When AgIrLa₂ (Pnma, No. 62) is calculated with r2SCAN, the plasma frequency is 2.32 eV, the rms Fermi velocity is 2.73 ×10⁵ m/s, the resistivity times mean free path is 27.1 ×10⁻¹⁶ Ω m², the lowest plasma frequency is 2.07 eV, the highest plasma frequency is 2.50 eV and the resistivity times mean free path along best axis is 24.0 ×10⁻¹⁶ Ω m².
We ran r2SCAN on AlEr₂ (Pnma, No. 62) and found that its field gradient Vzz (Al) is -1.02 ×10²¹ V/m², its field gradient's asymmetry (Al) is 0.53, its quadrupole coupling size (Al) is 3.61 MHz and its highest NQR line (Al) is 1.03 MHz.
We ran r2SCAN+rVV10 on PmNaK₂Br₆ (P2₁/c, No. 14) and found that its quadrupole coupling size (Na) is 0.420 MHz and its highest NQR line (Na) is 0.224 MHz.
We ran r2SCAN+rVV10 on MgAl2Cl8 (C2/c) and found that its distance to the next valence band is 0.00 eV.
When InNaAs₂O₇ (C2/c, No. 15) is calculated with r2SCAN, the nearest neighbours (As–O) is 1.66 Å, the nearest neighbours (In–O) is 2.13 Å and the nearest neighbours (Na–O) is 2.34 Å.
We ran r2SCAN+rVV10 on SrHoInCl6 (P-31c) and found that its electron mass (in the ab plane) is 2.5 m_e and its electron mass (along c) is 0.98 m_e.
We ran r2SCAN+rVV10 on BiNa₅Se₄ (Immm, No. 71) and found that its electron mass (along a) is 0.15 m_e, its electron mass (along b) is 0.44 m_e and its electron mass (along c) is 14 m_e.
When CH₃NH₃AsO₂·H₂O (P2₁, No. 4) is calculated with r2SCAN+rVV10, the field gradient Vzz (N) is 2.95 ×10²¹ V/m², the field gradient's asymmetry (N) is 0.52, the quadrupole coupling size (N) is 1.46 MHz and the highest NQR line (N) is 1.29 MHz.